DFT results

(1 1 0)-oriented orthorhombic LiHTe surface (Pmc21), slab thickness = 11.2 Å | PBEsol+D3(BJ) (remark: doubtful: it includes the strain energy of another functional's geometry) | surface energy per unit area 0.31 J/m²